{"compound": "GaSb", "system": "shear strain of +3.6% between the [001] and [110] directions", "method": "rev-vdW-DF2", "energy relative to the unstrained structure [meV per atom]": 4.152, "stress in shear [GPa]": 1.287}
{"compound": "ordered Ge0.25Si0.75", "space_group": "No. 10", "system": "(010) biaxial strain, ε_∥ = -1.5%, ε_⊥ = 0", "method": "PET-OMat-S (machine-learned potential)", "energy relative to the unstrained structure [meV per atom]": 5.950, "average in-plane stress (σ_xx + σ_yy)/2 (tensile > 0) [GPa]": -3.126}
{"compound": "In5GaP5As", "space_group": "P3m1", "system": "-1% biaxial strain in the (11-20) plane", "method": "PET-OMat-S (machine-learned potential)", "energy relative to the unstrained structure [meV per atom]": 1.911, "average in-plane stress (σ_xx + σ_yy)/2 (tensile > 0) [GPa]": -1.197}
{"compound": "Ba2Bi2O2S3", "space_group": "No. 12", "system": "(100)-plane biaxial strain: -0.75%", "method": "CHGNet 0.3.0 (machine-learned potential)", "energy relative to the unstrained structure [meV per atom]": 0.244, "average in-plane stress (σ_xx + σ_yy)/2 (tensile > 0) [GPa]": -0.169}
{"compound": "AgCuCdSnSeS3", "space_group": "P1", "system": "+3% biaxial strain in the (010) plane, other dimensions held", "method": "PET-MAD-S 1.6 (machine-learned potential)", "energy relative to the unstrained structure [meV per atom]": 15.74, "average in-plane stress (σ_xx + σ_yy)/2 (tensile > 0) [GPa]": 3.373}
{"compound": "Rb3KI4", "space_group": "Cmmm", "system": "-3% biaxial strain in the (001) plane, other dimensions held", "method": "PBEsol", "energy relative to the unstrained structure [meV per atom]": 7.643, "average in-plane stress (σ_xx + σ_yy)/2 (tensile > 0) [GPa]": -0.939}
{"compound": "ZrGeO4", "space_group": "I41/amd", "system": "+1% biaxial strain in the (001) plane", "method": "r2SCAN", "energy relative to the unstrained structure [meV per atom]": 2.527, "average in-plane stress (σ_xx + σ_yy)/2 (tensile > 0) [GPa]": 3.373}
{"compound": "MgGeN2", "space_group": "No. 160", "system": "(10-10)-plane biaxial strain: +3%", "method": "PBEsol", "energy relative to the unstrained structure [meV per atom]": 17.21, "average in-plane stress (σ_xx + σ_yy)/2 (tensile > 0) [GPa]": 7.350}